First-principles data

## Al–CH3CH(CH2)CH3 bond cleavage in Al(CH3CH(CH2)CH3)Cl* to AlCl* + CH3CH(CH2)CH3* on the Al-terminated (110) surface of D023-ZrAl3
r2SCAN+rVV10//rev-vdW-DF2 results
remark: the same calculation in rev-vdW-DF2 missed its lab check
forward activation barrier from the adsorbed reactant: 0.54 eV

## dissociation of adsorbed Al(CH3CH(CH2)CH3)2Cl into adsorbed Al(CH3CH(CH2)CH3)Cl and CH3CH(CH2)CH3 on Al-terminated Ni2Al3(10-11)
RPBE//rev-vdW-DF2 results
forward activation barrier from the adsorbed reactant: 0.23 eV
saddle-point energy with respect to the gaseous reactant: -0.25 eV

## reaction Ni(tmeda)Cl2* → Ni(CH3N(CH3)CH2CHN(CH3)CH3)Cl2* + H* on Al/Ni-terminated NiAl(110) precovered with 11.0 H per nm², 1.64 nm² cell, tmeda: tetramethylethylenediamine
r2SCAN+rVV10//rev-vdW-DF2 results
remark: the same calculation in rev-vdW-DF2 missed its lab check on clean surfaces' barriers; the surface itself rearranges; may be bound too weakly, as this method favours another spin
forward activation barrier from the adsorbed reactant: 3.04 eV
saddle-point energy with respect to the gaseous reactant: 1.44 eV
ΔE_TS relative to the clean surface (gas-phase reference for both): 0.62 eV

## dissociation of adsorbed Al(CH3)3Cl into Al(CH3)3* and Cl* on Al-terminated θ-CuAl2(001)
optB88-vdW//rev-vdW-DF2 results
remark: the same calculation in rev-vdW-DF2 missed its lab check
forward activation barrier from the adsorbed reactant: 0.45 eV

## reaction Ni(dmap)2* → Ni(CH3N(CH3)CH2C(CH3)O)(dmap)* + H* on Ni/Si-terminated NiSi(111) precovered with 7.8 Ni per nm², 1.54 nm² cell, dmap: 1-dimethylamino-2-propoxide
rev-vdW-DF2 results
remark: this method missed its lab check on clean surfaces' barriers; the barrier may be too high, as the path starts above the reactants' lowest state
forward activation barrier from the adsorbed reactant: 1.22 eV
saddle-point energy with respect to the gaseous reactant: -2.04 eV

## SiIOCH(CH3)2* → SiOCH(CH3)2* + I* on Si/Ti-terminated Ti5Si3(0001)
rev-vdW-DF2 results
remark: this method missed its lab check; the program warned about an electronic state
forward activation barrier from the adsorbed reactant: 0.80 eV

## Zn(C2H5)2* dissociation into Zn(C2H5)* and C2H5* on Pt(111)
RPBE//rev-vdW-DF2 results
remark: it probably has a faster way to split; the saddle is mainly another motion than the bond's breaking
forward activation barrier from the adsorbed reactant: 0.04 eV
saddle-point energy with respect to the gaseous reactant: -0.29 eV

## the reaction SiBrCl3* → SiCl3* + Br* on Si-terminated ZrSi2(021) (axes c < a < b)
r2SCAN+rVV10//rev-vdW-DF2 results
remark: the same calculation in rev-vdW-DF2 missed its lab check; DFT didn't follow the whole path
forward activation barrier from the adsorbed reactant: 0.29 eV
saddle-point energy with respect to the gaseous reactant: -0.12 eV

## the reaction CH3C(O)CHCCH2* → CH3C(O)CHCCH* + H* on Sc/Si-terminated ScSi(010) (axes c < a < b)
rev-vdW-DF2 results
remark: this method missed its lab check
forward activation barrier from the adsorbed reactant: 0.91 eV
saddle-point energy with respect to the gaseous reactant: -2.80 eV

## dissociation of H from adsorbed SiHOC(CF3)(CHC(CF3)(O)), leaving SiOC(CF3)(CHC(CF3)(O))* with H* also adsorbed, at Rh(100)
optB88-vdW//rev-vdW-DF2 results
remark: the same calculation in rev-vdW-DF2 missed its lab check; further bonds break past the saddle
forward activation barrier from the adsorbed reactant: 0.47 eV

## the reaction Hf(CH3)(NH3)Cp2* → Hf(CH3)Cp2* + NH3* on Hf/N-terminated HfN(100)
RPBE//rev-vdW-DF2 results
forward activation barrier from the adsorbed reactant: 0.50 eV

## reaction Ru(C2H5)Cp(CO)2* → Ru(cyclo[CCHCHCHCH])(C2H5)(CO)2* + H* on Ru(10-15) precovered with 8.9 O per nm², slab area 1.69 × 10⁻¹⁴ cm² per cell
RPBE//rev-vdW-DF2 results
remark: the layer rearranges into a higher form than its reference, and a lower one may exist; the layer has a lower arrangement that the search missed; the search may have missed a lower arrangement of the layer
forward activation barrier from the adsorbed reactant: 0.93 eV